First-principles data

V11Ni (Immm) by r2SCAN+rVV10 => density of states N(E) averaged over approximately E_F ± 0.4 eV 1.169 states/eV per atom
Hf2NbVN4 (P-1, no. 2), P-1 order with 60% unlike pairs by DFT (PBEsol) => density of states N(E) averaged over approximately E_F ± 0.4 eV 0.279 states/eV per atom, energy difference ΔE with respect to the Cm ordered configuration -1.161 meV per atom
Cu2CdSnSe4 (copper cadmium tin selenide) (Ama2, no. 40) by TASK => density of states N(E) averaged over approximately E_F ± 0.4 eV 0.322 states/eV per atom
Ta2CrGe3C6 (P3m1, no. 156) by DFT (PBEsol) => density of states N(E) averaged over approximately E_F ± 0.4 eV 0.328 states/eV per atom, spin polarization ratio near the Fermi energy 11.70 %, VRH shear modulus G 88.17 GPa, E_Hill 228.8 GPa, elastic stiffness constant C11 361.8 GPa, elastic stiffness constant C12 121.8 GPa
TiNb3S8 (P-3m1, no. 164), -2% biaxial strain in the (0001) plane by r2SCAN+D3(BJ) => density of states N(E) averaged over approximately E_F ± 0.4 eV 0.442 states/eV per atom, E(ε) − E(0) 10.76 meV per atom, average of the two in-plane principal stresses (tension taken as positive) -4.480 GPa
NbMoSe4 (P-3m1) by TASK => density of states N(E) averaged over approximately E_F ± 0.4 eV 0.362 states/eV per atom
SrCoNiP2 (F222, no. 22), F222 order by DFT (PBEsol) => density of states N(E) averaged over approximately E_F ± 0.4 eV 0.780 states/eV per atom, spin polarization ratio near the Fermi energy -1.61 %, highest spin moment of any atom 0.198 μB, energy difference ΔE with respect to the I-4m2 ordered configuration -7.299 meV per atom
RuPtAl2 (Cmcm) by DFT (PBEsol) => density of states N(E) averaged over approximately E_F ± 0.4 eV 0.323 states/eV per atom, energy per atom referenced to the P4/mmm-ordered phase with 67% unlike pairs 37.69 meV per atom
Mo2CrRuN4 (P-3m1, no. 164), P-3m1 order with 18% unlike pairs by HSE12s => density of states N(E) averaged over approximately E_F ± 0.4 eV 0.366 states/eV per atom
TiCr2RuC2 (P63/mmc, no. 194) by r2SCAN meta-GGA => density of states N(E) averaged over approximately E_F ± 0.4 eV 0.770 states/eV per atom
TiIrSi (Pnma), -1% uniaxial strain along [001] by r2SCAN meta-GGA => density of states N(E) averaged over approximately E_F ± 0.4 eV 0.603 states/eV per atom, E(ε) − E(0) 1.436 meV per atom, σ_uniaxial (tensile > 0) -3.135 GPa
Pd6CuAuIn2 (P-1, no. 2), +1.6% biaxial strain in the (001) plane, other dimensions held by r2SCAN meta-GGA => density of states N(E) averaged over approximately E_F ± 0.4 eV 0.392 states/eV per atom, E(ε) − E(0) 8.651 meV per atom, average of the two in-plane principal stresses (tension taken as positive) 5.207 GPa
KFeO3 (Pm-3m, no. 221), spins parallel by DFT-LDA => density of states N(E) averaged over approximately E_F ± 0.4 eV 0.566 states/eV per atom, spin polarization ratio near the Fermi energy 5.81 %, highest spin moment of any atom 2.183 μB
GdCo2Ge2 (I4/mmm, no. 139) by MS0 => density of states N(E) averaged over approximately E_F ± 0.4 eV 0.397 states/eV per atom, highest spin moment of any atom 6.938 μB
ZrV2O6 (Cm, no. 8), spins up-up-down by DFT (PBEsol) => density of states N(E) averaged over approximately E_F ± 0.4 eV 0.601 states/eV per atom, spin polarization ratio near the Fermi energy 22.63 %, highest spin moment of any atom 1.071 μB, E − E(FM start) 74.06 meV per V atom
ZrScRu (Pmmm, no. 47) by DFT (PBEsol) => density of states N(E) averaged over approximately E_F ± 0.4 eV 0.816 states/eV per atom
MnFe4Co2Pd (P4/mmm, no. 123) by DFT (PBEsol) => density of states N(E) averaged over approximately E_F ± 0.4 eV 1.067 states/eV per atom, spin polarization ratio near the Fermi energy -25.75 %, highest zone-center phonon frequency of the computed cell 325.2 cm^-1, highest spin moment of any atom 2.745 μB, energy difference ΔE with respect to the I4/mmm ordered configuration 7.550 meV per atom
MgIn2GaSn2 (Ibam, no. 72) by DFT (PBEsol) (remark: doubtful) => density of states N(E) averaged over approximately E_F ± 0.4 eV 0.393 states/eV per atom
Ag12Zn3Sn (P4/mmm, no. 123) by DFT-LDA => density of states N(E) averaged over approximately E_F ± 0.4 eV 0.261 states/eV per atom
Ti6W5Ru (Immm, no. 71) by HSE06 hybrid DFT => density of states N(E) averaged over approximately E_F ± 0.4 eV 1.022 states/eV per atom
TiPtS4 (P-3m1) by rev-vdW-DF2 => density of states N(E) averaged over approximately E_F ± 0.4 eV 0.248 states/eV per atom
In2Al4N3P3 (P3m1), on the lattice of In2Al4N3As3 by HSE06 hybrid DFT => density of states N(E) averaged over approximately E_F ± 0.4 eV 0.032 states/eV per atom
Ca2LuAu7P3 (I-4m2, no. 119) by r2SCAN meta-GGA => density of states N(E) averaged over approximately E_F ± 0.4 eV 0.350 states/eV per atom
Mo5Ge3 (I4/mcm, no. 140), +1.5% uniaxial strain along [001] by HSE06 hybrid DFT => density of states N(E) averaged over approximately E_F ± 0.4 eV 0.513 states/eV per atom
GdNbSe4 (C2/c, no. 15) by MS-B86bl => density of states N(E) averaged over approximately E_F ± 0.4 eV 0.131 states/eV per atom, spin polarization ratio near the Fermi energy 8.29 %, highest spin moment of any atom 6.834 μB
Ba4CuAgAu2O8 (I4/mmm, no. 139), at 10 GPa by DFT (PBEsol) (remark: doubtful: the average over energy may be far from the value at the Fermi level itself, and can even change the other way) => density of states N(E) averaged over approximately E_F ± 0.4 eV 0.559 states/eV per atom
Zr2WTi2C5 (R-3m), at 4 GPa by HSE06 hybrid DFT => density of states N(E) averaged over approximately E_F ± 0.4 eV 0.170 states/eV per atom
CuGa4MnSe8 (R3m), +3% biaxial strain in the (0001) plane by DFT (PBEsol) => density of states N(E) averaged over approximately E_F ± 0.4 eV 0.279 states/eV per atom, spin polarization ratio near the Fermi energy 1.36 %, highest spin moment of any atom 3.485 μB, E(ε) − E(0) 14.96 meV per atom, average of the two in-plane principal stresses (tension taken as positive) 3.721 GPa
YScZr6Cu4 (Amm2) by DFT (PBEsol) (remark: doubtful: it relaxed to a cell whose proportions differ from the given one's by over 8%) => density of states N(E) averaged over approximately E_F ± 0.4 eV 0.892 states/eV per atom, energy difference ΔE with respect to the I4mm ordered configuration -0.304 meV per atom
AlB5N3P3 (Amm2, no. 38) by rev-vdW-DF2 (remark: doubtful) => density of states N(E) averaged over approximately E_F ± 0.4 eV 0.184 states/eV per atom
YLu5Ru4Ni2 (I4/mmm), at 3 GPa by r2SCAN+SOC => density of states N(E) averaged over approximately E_F ± 0.4 eV 0.483 states/eV per atom
CoPd2RuGe8 (C2) by DFT (PBEsol) => density of states N(E) averaged over approximately E_F ± 0.4 eV 0.350 states/eV per atom